First-principles data

Q: What does HSE06 give for the europium nickel titanium oxide Eu4NiTi3O12 (P-1)?
A: The largest magnitude of the magnetisation integrated over one Eu-centred atomic sphere is 6.34 Bohr magnetons and the largest magnitude of the magnetisation integrated over one Ni-centred atomic sphere is 1.70 Bohr magnetons.